Computed values

Calculations on Co<sub>2</sub>Y<sub>2</sub>O<sub>5</sub> in P4<sub>2</sub>/m, tetragonal with r2SCAN yield a largest spin moment on one atom of 0.976 μB. With MACE-MPA-0+D3(BJ) (machine-learned potential), we obtain for BaAs<sub>2</sub>O<sub>4</sub> in R-3m, rhombohedral a formation energy of -1.62 eV/atom. Calculations on Sn<sub>4</sub>ReNb<sub>3</sub>W<sub>4</sub> in Amm2, orthorhombic with PET-OMat-S (machine-learned potential) yield a bulk modulus of 124 GPa. Calculations on lead metasilicate in Amm2, orthorhombic with WC yield an electron effective mass of 0.22 m_e. With PBEsol, we obtain for LaCdAg3Si2 in Amm2 a formation energy of -0.36 eV/atom. Calculations on Mo<sub>4</sub>ZrHfO<sub>16</sub> in C2, monoclinic ((001) plane strained biaxially by +1%, remaining dimensions unchanged) with r2SCAN (remark: doubtful) yield a hole mass (harmonic mean over directions) of 2.094 m_e. With PBEsol, we obtain for ZrLi<sub>2</sub>Na<sub>2</sub>S<sub>2</sub>O<sub>2</sub> in C2/m, monoclinic a hole mass (harmonic mean over directions) of 0.633 m_e. Calculations on Cr<sub>2</sub>VMo<sub>2</sub>N<sub>5</sub> in R3m, rhombohedral with PBEsol (remark: doubtful) yield a density of 7.643 g/cm³, a mean distance to the nearest neighbour of 2.050 Å, a lattice constant a of 2.920 Å, a lattice constant c of 36.79 Å and a mean distance from the Mo site to its 6 nearest neighbours of 2.160 Å. With PBEsol, we obtain for Rh<sub>4</sub>Pt in I4/m, tetragonal (remark: without LO-TO splitting) a highest zone-center phonon of 216 cm-1. With WC, we obtain for ScSr<sub>2</sub>O<sub>3</sub>F in P4/nmm, tetragonal an electron effective mass of 0.46 m_e. With SevenNet-l3i5 (machine-learned potential), we obtain for Cu<sub>2</sub>Au<sub>7</sub> in P-31m, trigonal an elastic constant C44 of 16.01 GPa, a Poisson's ratio (Hill average) of 0.441, a longitudinal speed of sound in a polycrystal of 3.058 km/s, a transverse speed of sound in a polycrystal of 0.996 km/s and an elastic Debye temperature of 131.4 K. With SOGGA, we obtain for PtCrF<sub>6</sub> in P-1, triclinic (AFM stacking of FM (100) layers) (remark: doubtful: the run may have ended in a false, metastable or unconverged electronic or spin state) a largest spin moment on one atom of 2.563 μB.